First-principles data

clean bixbyite In2O3(111) surface, C atom (bonded to H and 2 C; one of 3 alike) of intact adsorbed pyridine, surface concentration Γ = 0.56 nm⁻² | HSE06 ΔSCF on r²SCAN+rVV10 geometries | EB(C 1s) (adsorbate-free surface E_vac = 0, calibrated to one experimental line) 290.93 eV
SiHCl3 adsorbed on Si-terminated tetragonal MoSi2(112) precovered with 3.6 (Cp) per nm², A = 1.65 nm² | rev-vdW-DF2 (remark: this method missed its lab check on clean surfaces; the search may have missed a lower arrangement of the layer) | adsorption energy E_ads (negative = bound) -0.34 eV
N on O's site in amorphous In-Zn oxide (In:Zn = 5:1), at an O site originally bonded to In at 2.04 Å, In at 2.07 Å, In at 2.11 Å, Fermi level at the conduction band minimum, against ½N2 and ½O2 | HISS (remark: a learned potential made the glass; not checked against measurements, and a related check on crystals missed; one site in one model; includes a lasting rearrangement of the glass) | E_f (q = -1) 4.89 eV
reaction Ru(acac)2(CO)2* → Ru(acac)2(CO)* + CO* on Al-terminated RuAl(100) precovered with 14.9 Al per nm², 1.61 nm² cell, acac: acetylacetonate | optB88-vdW//rev-vdW-DF2 (remark: the same calculation in rev-vdW-DF2 missed its lab check on clean surfaces' barriers; the layer is metastable) | energy of the activated complex relative to the reactant in the gas phase -0.85 eV
capacitor at V = 0 (film: wurtzite Al0.67Sc0.33N (0001), both electrodes: TiN (111) with Ti termination), 8 cation planes thick, ordered alloy with zigzag chains of the rarer cation, rock-salt TiN strained to fit the film, abrupt single-domain model, with 1 N removed and 1 O added for each outermost cation at its top interface, polarized toward the top interface | r²SCAN+rVV10 (remark: not checked against measurements; the electrode is strained by up to 5.6%; a band edge is near the Fermi level in r2SCAN+rVV10, so carriers may spill into the film) | polarization along the film normal for the mid-film geometry at zero electric field, with respect to the layered hexagonal structure 102.7 μC/cm2 | electric displacement field at the center of the film 101.5 μC/cm2
amorphous InGaZnO4 surface model (OH coverage = 6.9 nm⁻²), band of the torsion of OH bonded to Ga (mixed with the bend of OH bonded to In and Zr; 2 modes per cell) at the reacting site after the step O-ZrCl3* + H2O → O-ZrCl2(OH)* + HCl (earlier: ZrCl4 binds at O-H and loses Cl as HCl), simulation cell of 1.2 nm² | r²SCAN+rVV10 (remark: not checked against measurements; one small patch, and a learned potential made the glass; other bonds also changed, which the equation doesn't show; the product may have lower forms) | infrared intensity I⊥ (per cell, field perpendicular to the surface plane) 36 km/mol
otherwise clean AlSb(110), reaction AsH3(g) + Cl* → AsH2* + HCl(g) (exchange with a surface group; the molecule's H atom bonds to the surface group's Cl atom, and the rest of the molecule stays on the surface) at a surface Al atom, a neighbouring Sb bears H, 1.61 nm² cell | rev-vdW-DF2//r²SCAN+rVV10 (remark: not checked against measurements) | energy of adsorption before reaction, with negative values for bound states -0.79 eV | reaction energy with both reactants and products at infinite separation 1.17 eV
wurtzite GaN [P63mc, hexagonal], Ga_i–In_Ga complex, charge state +1 | r²SCAN (remark: such values missed their lab check, which had only other elements) | initial-state chemical shift of the gallium 2p binding energy for one atom 1.9 Å from the centre of the defect, referenced to the perfect lattice 0.90 eV | Ga 2p EB(defective) − EB(pristine), initial state only, single atom, 3rd highest value of 3 kinds of site at 2.1 Å from the defect centre 0.69 eV | gallium 2p initial-state chemical shift in binding energy, referenced to the perfect lattice, for the atom with the 2nd highest value among 3 distinct kinds lying 2.1 Å from the centre of the defect 0.81 eV | initial-state Ga 2p ΔBE referenced to the defect-free host (1 atom, distance to defect center 2.1 Å, algebraic maximum over 3 nonequivalent sites at that distance) 0.98 eV | initial-state Ga 2p core-level binding-energy shift relative to the perfect crystal (single atom 3.8 Å from the defect center, lower value of the 2 inequivalent sites at that distance) 0.57 eV | Ga 2p BE shift vs. defect-free bulk in the initial-state approximation (single atom 3.8 Å from the defect centre, higher-valued of 2 environments at this distance) 0.66 eV
Si0.5Ge0.5(100) p(2×2) buckled-dimer surface with 8.2 H atoms nm⁻² adsorbed on the initially clean surface, removal of one surface atom as SiH2(g), cell area 1.23 nm² | HSE06//r²SCAN+rVV10 (remark: not checked against measurements; a rebuilt layer, which a real surface needn't reach; an upper bound; one random arrangement of the alloy) | ΔE_removal at the most favorable site found, with any ligands drawn from the surface 4.66 eV
one F atom on free-standing graphene with a six-atom hole (one ring) whose 6 rim atoms each carry one F | RPBE-D3(0) on r²SCAN+rVV10 geometries (remark: barely checked against measurements) | binding energy at the most stable site (relative to the free atom, positive if bound) 2.40 eV | ΔE relative to ½ F2, deepest site -1.42 eV | deepest-site energy with respect to the adsorbed atom on the undefected layer -0.87 eV
gaseous formaldehyde (HCHO), C atom (bonded to 2 H and O), free molecule | CCSD(T) with a fixed core hole on r²SCAN+rVV10 geometries | C 1s CLS relative to C coordinated to 4 H in an isolated CH4 molecule 3.69 eV
the reaction Ti(N(CH3)2)4* → Ti(CH3NCH2)(N(CH3)2)3* + H* on Si-terminated C54-TiSi2(111) precovered with 7.7 CH3 per nm², 1.82 nm² cell | RPBE//rev-vdW-DF2 (remark: the surface itself rearranges) | energy of the activated complex relative to the reactant in the gas phase 2.54 eV